{"compound": "HfPdAuIn", "space_group": "F-43m", "method": "r2SCAN", "modulus of rigidity [GPa]": 27, "E-modulus [GPa]": 77}
{"compound": "Ba3Ni17Ga10", "space_group": "R-3m", "method": "r2SCAN", "cell volume per atom [Å³/atom]": 15.4}
{"compound": "CoZn3", "space_group": "P63/mmc", "method": "r2SCAN+rVV10", "cell volume per atom [Å³/atom]": 12.6}
{"compound": "MoNi10B3", "space_group": "Fm-3m", "system": "(111) surface, no spin", "method": "r2SCAN", "vacuum work function [eV]": 4.96}
{"compound": "NiPt3", "space_group": "P63/mmc", "method": "r2SCAN", "remark": "the magnetic order is undecided", "max. atomic moment [Bohr magnetons]": 1.18, "saturation magnetization [T]": 0.36, "magnitude of the spin polarisation P at the Fermi energy [%]": 15, "E(lowest non-FM order) − E(FM) [meV per magnetic atom]": 5}
{"compound": "Ba4W3O12", "space_group": "R-3m", "method": "r2SCAN", "max. atomic moment [Bohr magnetons]": 0.50, "saturation magnetization [T]": 0.00, "magnitude of the spin polarisation P at the Fermi energy [%]": 0.00, "E(lowest non-FM order) − E(FM) [meV per magnetic atom]": -10}
{"compound": "Na3V4B10F2", "space_group": "R-3m", "method": "r2SCAN", "formation energy from the elements [eV/atom]": -1.10}
{"compound": "TaMoS3", "space_group": "P6322", "method": "r2SCAN", "magnetization M [μ_B/atom]": 0.00}